Computed values

| compound | system | theory | remark | result |
|---|---|---|---|---|
| Ga-doped zinc-blende Zn<sub>0.67</sub>Mg<sub>0.33</sub>O (8.33% of cation sites) with 4.17% compensating cation vacancies | no applied stress, one SQS realization with cell contents Zn<sub>26</sub>Mg<sub>16</sub>Ga<sub>4</sub>O<sub>48</sub> | r²SCAN | not checked against measurements | unit-cell parameter a 4.551 Å |
| rutile TiO<sub>2</sub> supercell (16 formula units) containing 1 interstitial Li plus 1 Sc substituting for Ti | most stable ordering identified (P1), optimized at zero stress, undistorted rutile axes labeled so that a ≤ b | r2SCAN+rVV10 | not checked against measurements; the rutile cell can't hold a distortion that may lower it | cell parameter a 4.590 Å; cell parameter along the b axis 4.654 Å; lattice constant c 2.960 Å; cell volume divided by the number of formula units 31.61 Å³; max(abs(α − 90°), abs(β − 90°), abs(γ − 90°)) 0.2 degrees |